LaRuIn4 (Pmma), (001) face, film thickness 7.4 Å by DFT-HSE06 -> work function φ 3.48 eV
ordered Sn0.75Ge0.25O2 (Pmmm), neutral vacant Sn site (site 1 of 3), supercell of 24 atoms by DFT-r2SCAN -> net spin magnetisation per cell 4 μ_B, max. atomic spin moment ms 0.573 μ_B
Mg5Zn3 (P63/mcm), neutral H interstitial, 32-atom cell by DFT-r2SCAN -> density of states within about 0.4 eV of the Fermi energy 0.308 states/eV per atom
LaAgPb (P6_3mc), (11-20) face, film thickness 7.3 Å by HISS+SOC (remark: doubtful: it includes the strain energy of another functional's geometry) -> surface energy σ 1.04 J/m^2
Ir3Sn4 (R-3m) by DFT-r2SCAN -> density of states within about 0.2 eV of the Fermi energy 0.385 states/eV per atom
CaMgGe (P4/nmm), P substituting for Ge, 1 in 8 by DFT-HSE06 (remark: doubtful: a hybrid seldom loses a moment, so this one has probably kept a false state from its start) -> computed widest gap in the density of states around EF 0.628 eV, computed occupied-unoccupied gap 0.000 eV, net spin magnetisation per cell 0.000 μ_B, max. atomic spin moment ms 0.000 μ_B
Sr3Pt4Al4 (I-42m), neutral antisite Al on the Pt sublattice, 33-atom supercell, referenced to the pure elements by DFT-HSE06 (remark: doubtful: it includes the strain energy of another functional's geometry) -> E_f 2.29 eV
Ti2NbIn (P4/mmm), neutral vacant Ti site, supercell of 32 atoms by DFT-r2SCAN -> mean outward relaxation of the nearest neighbours around the defect -0.051 Å, maximum host-atom displacement Δr_max 0.119 Å